Computed values

r2SCAN gives Zr3N2 in Immm an average interband ε_2 from 800 to 2500 nm of 23.4, a ⟨σ_abs⟩/V over the 700–1350 nm band for a small sphere in H₂O of 5.2 μm² per μm³ and a ⟨σ_abs⟩/V over the 400–700 nm band for a small sphere in H₂O of 17.3 μm² per μm³.
r2SCAN predicts that cubic Sc₄CN₃ in Pm3̄m, no. 221 has an average interband ε_2 from 800 to 2500 nm of 7.9, a ⟨σ_abs⟩/V over the 700–1350 nm band for a small sphere in H₂O of 17.2 μm² per μm³ and a ⟨σ_abs⟩/V over the 400–700 nm band for a small sphere in H₂O of 17.2 μm² per μm³.
r2SCAN gives monoclinic Hf₈C₄N₃ in C2/m, no. 12 an average interband ε_2 from 800 to 2500 nm of 27.5, a ⟨σ_abs⟩/V over the 700–1350 nm band for a small sphere in H₂O of 7.5 μm² per μm³ and a ⟨σ_abs⟩/V over the 400–700 nm band for a small sphere in H₂O of 21.4 μm² per μm³.
r2SCAN gives orthorhombic YMnC₂ in Cmcm, no. 63 an average interband ε_2 from 800 to 2500 nm of 20.1, a ⟨σ_abs⟩/V over the 700–1350 nm band for a small sphere in H₂O of 5.7 μm² per μm³ and a ⟨σ_abs⟩/V over the 400–700 nm band for a small sphere in H₂O of 14.1 μm² per μm³.
r2SCAN predicts that orthorhombic K₅O in Pmmn, no. 59 has an average interband ε_2 from 800 to 2500 nm of 3.9, a ⟨σ_abs⟩/V over the 700–1350 nm band for a small sphere in H₂O of 62.3 μm² per μm³ and a ⟨σ_abs⟩/V over the 400–700 nm band for a small sphere in H₂O of 20.8 μm² per μm³.
r2SCAN gives cubic RhPdAl₂ in Fm3̄m, no. 225 an average interband ε_2 from 800 to 2500 nm of 9.9, a ⟨σ_abs⟩/V over the 700–1350 nm band for a small sphere in H₂O of 6.6 μm² per μm³ and a ⟨σ_abs⟩/V over the 400–700 nm band for a small sphere in H₂O of 29.6 μm² per μm³.
r2SCAN predicts that rhombohedral TiW₆Re₃ in R3̄m, no. 166 has an average interband ε_2 from 800 to 2500 nm of 76.2, a ⟨σ_abs⟩/V over the 700–1350 nm band for a small sphere in H₂O of 4.6 μm² per μm³ and a ⟨σ_abs⟩/V over the 400–700 nm band for a small sphere in H₂O of 9.7 μm² per μm³.
r2SCAN predicts that rocksalt yttrium monotelluride has an average interband ε_2 from 800 to 2500 nm of 2.1, a ⟨σ_abs⟩/V over the 700–1350 nm band for a small sphere in H₂O of 15.6 μm² per μm³ and a ⟨σ_abs⟩/V over the 400–700 nm band for a small sphere in H₂O of 29.9 μm² per μm³.
r2SCAN predicts that cubic Hg₃In₂ in I4̄3d, no. 220 has an average interband ε_2 from 800 to 2500 nm of 70.2, a ⟨σ_abs⟩/V over the 700–1350 nm band for a small sphere in H₂O of 2.4 μm² per μm³ and a ⟨σ_abs⟩/V over the 400–700 nm band for a small sphere in H₂O of 11.1 μm² per μm³.
r2SCAN predicts that cubic CaPd₂In in Fm3̄m, no. 225 has an average interband ε_2 from 800 to 2500 nm of 13.0, a ⟨σ_abs⟩/V over the 700–1350 nm band for a small sphere in H₂O of 4.5 μm² per μm³ and a ⟨σ_abs⟩/V over the 400–700 nm band for a small sphere in H₂O of 36.1 μm² per μm³.
r2SCAN gives trigonal Zr₂NTe₂ in P3̄m1, no. 164 an average interband ε_2 from 800 to 2500 nm of 21.4, a ⟨σ_abs⟩/V over the 700–1350 nm band for a small sphere in H₂O of 5.2 μm² per μm³ and a ⟨σ_abs⟩/V over the 400–700 nm band for a small sphere in H₂O of 17.2 μm² per μm³.
r2SCAN gives TiWN2 in P4/mmm an average interband ε_2 from 800 to 2500 nm of 36.8, a ⟨σ_abs⟩/V over the 700–1350 nm band for a small sphere in H₂O of 1.0 μm² per μm³ and a ⟨σ_abs⟩/V over the 400–700 nm band for a small sphere in H₂O of 22.0 μm² per μm³.
r2SCAN gives tetragonal VRu₂Rh₈Ir in P4/mmm, no. 123 an average interband ε_2 from 800 to 2500 nm of 111.7, a ⟨σ_abs⟩/V over the 700–1350 nm band for a small sphere in H₂O of 1.6 μm² per μm³ and a ⟨σ_abs⟩/V over the 400–700 nm band for a small sphere in H₂O of 6.1 μm² per μm³.
r2SCAN gives hexagonal Li₁₉Cu₂Zn₃Si₈ in P6̄m2, no. 187 an average interband ε_2 from 800 to 2500 nm of 12.2, a ⟨σ_abs⟩/V over the 700–1350 nm band for a small sphere in H₂O of 9.3 μm² per μm³ and a ⟨σ_abs⟩/V over the 400–700 nm band for a small sphere in H₂O of 14.0 μm² per μm³.
r2SCAN predicts that monoclinic barium iridate in C2/m, no. 12 has an average interband ε_2 from 800 to 2500 nm of 10.7, a ⟨σ_abs⟩/V over the 700–1350 nm band for a small sphere in H₂O of 7.3 μm² per μm³ and a ⟨σ_abs⟩/V over the 400–700 nm band for a small sphere in H₂O of 8.0 μm² per μm³.